TaVC2 [R-3m] by r²SCAN+rVV10 => E_form -0.61 eV per atom
Hg2As2PBr [C2/c, #15] by r²SCAN+rVV10 => E_form -0.22 eV per atom
NaVO2 [R-3m, #166] by r²SCAN+U+rVV10 => E_form -2.35 eV per atom
GdPd7 [Fm-3m, #225] by DFT (r2SCAN) => E_form -0.43 eV per atom
KTlGe2I6 [Fm-3m, #225] by DFT (r2SCAN) => E_form -0.61 eV per atom
2H-NbS2 [P63/mmc] by optB86b-vdW => E_form -1.13 eV per atom; vs measured: NbS2 (phase not stated): formation enthalpy -356 kJ/mol (298.15 K)
Cs3RbBr4 [R-3m] by HSEsol => E_form -1.91 eV per atom
Li4VCl6F [F-43m, #216] by r²SCAN+U => E_form -2.02 eV per atom